DFT results

Zn on Si's site in diamond cubic Si (space group Fd-3m) (charge 0, spin 1, about C3v symmetry, nucleus: Si with 1 Zn at 2.34 Å and 3 Si at 2.34 Å, 2.34 Å from the atom with the most spin) was studied in DFT-HSE06 (remark: the ground state is unsure; sensitive to the k-mesh; rough, as it's sensitive to the k-mesh; the isotropic part lacks core polarization), where its isotropic ²⁹Si hyperfine coupling a equals 11.1 MHz and its axial ²⁹Si hyperfine coupling b (A∥ = a + 2b) equals 0.71 MHz.